{"compound": "L12 Pt3In", "space_group": "Pm-3m", "system": "-0.8% biaxial strain in the (111) plane", "method": "r²SCAN+D3(BJ)", "calculated band gap [eV]": 0.0, "measured": "unstrained Pt3In (Cu3Au type, Pm-3m): band gap = 0 eV (a metal, no gap)"}
{"compound": "NbS2F2", "space_group": "P-1", "system": "at 1 GPa", "method": "SevenNet-l3i5+D3(BJ) (machine-learned potential)", "lowest Γ-point phonon frequency excluding acoustic modes (imaginary reported as negative) [cm^-1]": 123.2}